First-principles data

## bare Cu(111), surface Cu atom (bonded to 9 Cu, and to Si of the adsorbate; 0.1 Å above the adsorbate-free surface's top heavy atom; one of 2 alike) beside the adsorbed product of the step SiMe3(NMe2) → SiMe3* + NMe2*, coverage 1.14 per nm²
r²SCAN+rVV10 results
remark: the product may have lower forms
shortest Cu–Cu bond length: 2.45 Å
longest Cu–Cu bond length: 2.56 Å
Cu(surface)-Si(adsorbate) bond distance: 2.59 Å